Calculated properties

Formula	System	Method	Remark	Energy of reaction with all species adsorbed separately [eV]
the reaction CHCCHC* → 2 CHC* on Ru(0001) precovered with 3.9 O per nm²	1.02 nm² cell	optB88-vdW//rev-vdW-DF2	not checked against measurements	0.57